Computed values

When Li2HfTiIr2GeSi (R3m) (temperature: 900, bands: hse06, carriers: holes, doping: 19) is calculated with AMSET without the carriers' screening of phonons (r²SCAN's bands fitted to HSE06's, with spin-orbit coupling), the AMSET hole drift mobility at T = 900 K is 9 cm²/(V s), the hole mobility μ_h at 900 K along the second-highest-mobility axis (AMSET) is 9 cm²/(V s), the POP share of the total hole scattering rate at 900 K (pure crystal) is 94 %, the Fröhlich scattering rate for holes in the pristine material at 900 K is 145.8 per ps, the μ_p from AMSET at 900 K and 10¹⁹ holes/cm³ is 9 cm²/(V s) and the hole conductivity σ_p from AMSET (10¹⁹ holes/cm³, 900 K) is 14 S/cm. When ZnGa2SiAs4 (#82) (donors: 5, acceptors: 5, bias: 0.3) is calculated with HSE06 with spin-orbit coupling, the calculated E_g^dir − E_g is 0.02 eV and the n-region electron density-of-states mass m_de is 0.35 m_0. When InGa2P3 (#119) (temperature: 300) is calculated with Boltzmann equation in r²SCAN+rVV10, the isotropically averaged lattice contribution to the thermal conductivity at 300 K (vdW-corrected r2SCAN) is 48.2 W/(m·K), the lattice thermal conductivity along the least conductive direction at 300 K (BTE, r2SCAN) is 34.59 W/(m·K), the κ_L anisotropy (max/min) at 300 K from the r²SCAN phonon BTE is 1.59, the r2SCAN Boltzmann-equation mean phonon linewidth relative to frequency at 300 K is 0.36 % and the proportion of κ_L due to wave-like phonon tunnelling at 300 K (Boltzmann equation, r2SCAN) is 0.11 %. We ran DFT (r2SCAN) on Tl3InSb2Te2Se4 (#12) and found that its ΔH_f is -0.4 eV atom⁻¹. When LiSr2Ac3Al2Ta2O15 (R-3c) is calculated with MPB, on r²SCAN with the gap of HSE06, the shortest anomalous-dispersion wavelength λ_min of a waveguide is 552 nm. When Lu3Se4 (R-3m) is calculated with r²SCAN+rVV10, the ΔH_f is -1.9 eV atom⁻¹. When Be7SiN6 (#25) (temperature: 300) is calculated with Boltzmann equation in r²SCAN, the r2SCAN direction-averaged lattice thermal conductivity κ_L at 300 K is 41.0 W/(m·K), the lattice thermal conductivity along the least conductive direction at 300 K (BTE, r2SCAN) is 30.39 W/(m·K), the κ_L anisotropy (max/min) at 300 K from the r²SCAN phonon BTE is 1.87, the r2SCAN Boltzmann-equation mean phonon linewidth relative to frequency at 300 K is 0.70 % and the proportion of κ_L due to wave-like phonon tunnelling at 300 K (Boltzmann equation, r2SCAN) is 1.30 %. When SrO2 (#139) is calculated with PBE0, the electronic part of the relative permittivity (ε_el) is 2.97, the lowest optical phonon frequency ω_opt(Γ) is 95 1/cm and the highest phonon frequency at Γ with the non-analytical term correction is 978 1/cm. When CuBe4O4F (#164) (temperature: 300, grain: 20) is calculated with Boltzmann equation in r²SCAN+U, the directionally averaged κ_L at 300 K (BTE, r2SCAN+U) is 106.04 W/(m·K), the r2SCAN+U BTE phonon thermal conductivity κ_ph in the direction of poorest heat conduction at 300 K is 40.84 W/(m·K), the ratio of maximum to minimum directional lattice thermal conductivity at 300 K from the Boltzmann transport equation with r2SCAN+U is 3.39, the mean fractional linewidth ⟨Γ/ω⟩ at T = 300 K from the r2SCAN+U phonon Boltzmann equation is 0.38 %, the proportion of κ_lat due to intermode phonon tunnelling at 300 K (Boltzmann transport, r²SCAN+U) is 0.13 % and the r2SCAN+U direction-averaged lattice thermal conductivity κ_L for 20 nm grains at 300 K is 26.5 W/(m·K). When LiGa2Al (#123) is calculated with DFT (r2SCAN), the ratio of the two largest principal plasma energies (smaller/larger) is 1, the solar absorption efficiency of a flat surface is 19 %, the luminous transmittance in daylight (10 nm film) is 9 %, the plasmonic FOM (−Re ε/Im ε) at 250 nm is 2.78, the spectral reflectance at 250 nm is 81 % and the reflectivity difference ΔR between polarisations at λ = 250 nm is 6 points. When a (103)-oriented surface of CdSiSb2 (#122) is calculated with DFT (r2SCAN), the surface energy is 0.6 J/m2. We ran r²SCAN, from the Fermi surface on NbW3 (#225) and found that its ⟨ω_p⟩ is 7.03 eV. When Bi5Sb3S12 (#146) is calculated with hybrid DFT (HSE06), the calculated energy gap is 2.4 eV. We ran Boltzmann transport at a constant relaxation time (r²SCAN's bands fitted to HSE06's, with spin-orbit coupling) on HfTeSe (P3m1) (temperature: 300, bands: hse06, doping: 20) and found that its thermopower at 300 K for hole doping of 10²⁰ cm⁻³ within the constant scattering time approximation is 52 μV/K, its conductivity effective mass at a hole concentration of 10²⁰ cm⁻³ and 300 K is 0.23 m_0, its N_v*K* for holes (p = 10²⁰ cm⁻³, T = 300 K) is 2.1, its maximum p-type power factor at 300 K (τ = 10 fs) is 5.6 μW/(cm K²), its p-type PF_max (best axis, 300 K, τ = 10 fs) is 8.4 μW/(cm K²) and its p-type power factor anisotropy at 300 K (best-axis peak over worst-axis value at the same doping) is 137.1. When IrV7O16 (#65) is calculated with r²SCAN+U, the compression modulus is 262 GPa. We ran r²SCAN+rVV10 on a (111)-oriented surface of AgGe2P3 (#36) (remark: perhaps lowered by a distortion) and found that its surface energy is 0.8 J/m2.